PaPo2 (Immm, #71) by r²SCAN+rVV10 => Fermi-level density of states g(EF) in the presence of SOC 0.72 per eV per atom
VWIr3 (P-1, #2) by r2SCAN => Im ε_inter at ħω = 0.5 eV 129, Im ε_inter at ħω = 0.75 eV 80, Im ε_inter at ħω = 1 eV 59, Im ε_inter at ħω = 1.25 eV 47, Im ε_inter at ħω = 1.5 eV 42, Im ε_inter at ħω = 2 eV 38
CoAuS2 (P63/mmc) by r²SCAN shifted to the HSE06 gap => refractive index at 589 nm (E ⊥ c) 3.77, RI at 589 nm (along c) 4.02
Cu5Si (pentacopper silicide) (Amm2, #38) by r2SCAN => C11 288 GPa, C12 118 GPa, C13 96.9 GPa, C22 193 GPa, C23 156 GPa, C33 235 GPa
MgAg4Sn (Cmmm, #65) by r2SCAN => density of states at the Fermi level 0.26 per eV per atom
Mg4CuAg3 (P4/mmm, #123) by r2SCAN => shortest Mg–Cu distance 2.74 Å, shortest Mg–Ag distance 2.85 Å
SrVF6 (P-1) by HSE06 => calculated smallest valence-to-conduction band separation at the same k-point 3.37 eV
Nb2V3W (R-3m) by r2SCAN => Im ε_inter at ħω = 0.5 eV 54, Im ε_inter at ħω = 0.75 eV 47, Im ε_inter at ħω = 1 eV 41, Im ε_inter at ħω = 1.25 eV 41, Im ε_inter at ħω = 1.5 eV 41, Im ε_inter at ħω = 2 eV 37
double perovskite La2ZnRhO6 by r2SCAN => Zn quadrupolar coupling magnitude 4.23 MHz, highest NQR transition frequency for Zn 1.17 MHz, Vzz at the Rh nucleus -16.5 ×10²¹ V/m², EFG asymmetry parameter η at the Rh site 0.10
Eu3Rh8B6 (Fmmm) by r2SCAN => Eu 5d PDOS per atom integrated over occupied states 1.6, mean energy of the filled europium 5d states measured from the Fermi level -3.42 eV, Eu 4f PDOS per atom integrated over occupied states 6.8, mean energy of the filled europium 4f states measured from the Fermi level -0.39 eV, Rh 4d PDOS per atom integrated over occupied states 8.1, mean energy of the filled rhodium 4d states measured from the Fermi level -3.32 eV
Hf2TiRh5 (Pbam, #55) by r2SCAN => enthalpy of formation -0.94 eV/atom
Pt2AuZn3 (P4/mmm, #123) by r2SCAN => bulk modulus B 169 GPa